Calculated properties

hydrogenated amorphous silicon carbide (SiC:H) with 42% H (modelled as Si40C44H60), reaction Si-Si + HF → Si-F + H-Si of one molecule with one Si-Si bond, at one 2.21 Å bond picked as typical, with the attacked Si bonded to 1 H, 2 C and 1 Si, and the leaving Si to 3 C and 1 Si at angles of 88°, 100° and 115° to the bond, with the molecule beside it, before it reacts by r2SCAN+rVV10 (remark: the glass is a bond-switching model) → separation between the attacked Si and the departing Si 2.21 Å, Si–F distance (attacked atom to the molecule's F) 4.45 Å, d(F_molecule–H_transferred) 0.97 Å, distance between the leaving Si and the transferred H 6.09 Å
SiOₓ (amorphous, x = 1.5, cell formula Si44O66), reaction Si-Si + HF → Si-F + H-Si of one molecule with one Si-Si bond, at one 2.33 Å bond picked for a low transition state, with the attacked Si bonded to 2 O and 2 Si, and the leaving Si to 2 O and 2 Si at angles of 101°, 111° and 122° to the bond, with the molecule beside it, before it reacts by r2SCAN+rVV10 (remark: the glass is a bond-switching model) → separation between the attacked Si and the departing Si 2.34 Å, Si–F distance (attacked atom to the molecule's F) 3.41 Å, d(F_molecule–H_transferred) 0.95 Å, distance between the leaving Si and the transferred H 2.61 Å
amorphous hydrogenated silicon-rich nitride (SiN:H) with 13 atomic percent hydrogen (simulation cell Si52N56H16), reaction Si-Si + H2O → Si-OH + H-Si of one molecule with one Si-Si bond, at one 2.58 Å bond picked as typical, with the attacked Si bonded to 3 N and 1 Si, and the leaving Si to 3 N and 1 Si at angles of 100°, 117° and 123° to the bond, with the molecule beside it, before it reacts by r2SCAN+rVV10 (remark: the glass is a bond-switching model) → separation between the attacked Si and the departing Si 2.54 Å, Si–O distance (attacked atom to the molecule's O) 2.82 Å, d(O_molecule–H_transferred) 0.99 Å, distance between the leaving Si and the transferred H 3.43 Å
a-Si:H with 10 at.% H (H12Si108 model), reaction Si-Si + H2O → Si-OH + H-Si of one molecule with one Si-Si bond, at one 2.37 Å bond picked as typical, with the attacked Si bonded to 4 Si, and the leaving Si to 4 Si at angles of 90°, 96° and 116° to the bond, with the molecule beside it, before it reacts by r2SCAN+rVV10 (remark: a learned potential made the glass) → separation between the attacked Si and the departing Si 2.41 Å, Si–O distance (attacked atom to the molecule's O) 3.00 Å, d(O_molecule–H_transferred) 0.98 Å, distance between the leaving Si and the transferred H 2.42 Å